{"formula": "m-O2Zr", "case": "vacancy–niobium complex (v_O–Nb_Zr), charge -1, spin 1, on the O site with 4 Zr at a mean 2.21 Å, about C1 symmetry, nucleus: Zr with 6 O at 2.01 to 2.32 Å, 3.3 Å from the atom with the most spin", "xc": "HSE06 hybrid DFT", "remark": "hardly checked against measurements for such a metal; the isotropic part is numerically unsure by about 3 MHz; the isotropic part lacks core polarization", "smallest-magnitude principal value of the ⁹¹Zr hyperfine tensor [MHz]": 5.78, "⁹¹Zr hyperfine interaction tensor eigenvalue of second-largest magnitude [MHz]": 5.87, "⁹¹Zr hyperfine interaction tensor eigenvalue of greatest magnitude [MHz]": 9.41}
{"formula": "O4SiZr", "sg": "I41/amd, no. 141", "case": "vacancy–lanthanum complex (v_O–La_Zr), charge -2, spin 1/2, about Cs symmetry, nucleus: Zr with 7 O at 2.13 to 2.32 Å, with the most spin", "xc": "HSE06 hybrid DFT", "remark": "hardly checked against measurements for such a metal; much of the isotropic part may be the PAW potential's error; the isotropic part is numerically unsure by about 3 MHz; the orbital term is left out, and may be large; the isotropic part lacks core polarization", "smallest-magnitude principal value of the ⁹¹Zr hyperfine tensor [MHz]": 6.57, "⁹¹Zr hyperfine interaction tensor eigenvalue of second-largest magnitude [MHz]": 30.2, "⁹¹Zr hyperfine interaction tensor eigenvalue of greatest magnitude [MHz]": -39.3}
{"formula": "ordered Hf0.5Zr0.5O2", "sg": "Pc, no. 7", "case": "vacancy–tantalum complex (v_O–Ta_Hf), polar orthorhombic phase, Hf and Zr in alternate (001) planes, charge 0, spin 1/2, on the O site with 2 Hf and 2 Zr at a mean 2.19 Å, about C1 symmetry, nucleus: Zr with 6 O at 2.07 to 2.36 Å, 3.27 Å from the atom with the most spin", "xc": "HSE06 hybrid DFT", "remark": "hardly checked against measurements for such a metal; the isotropic part is numerically unsure by about 3 MHz; the isotropic part lacks core polarization", "smallest-magnitude principal value of the ⁹¹Zr hyperfine tensor [MHz]": 6.86, "⁹¹Zr hyperfine interaction tensor eigenvalue of second-largest magnitude [MHz]": 11.8, "⁹¹Zr hyperfine interaction tensor eigenvalue of greatest magnitude [MHz]": 15.2}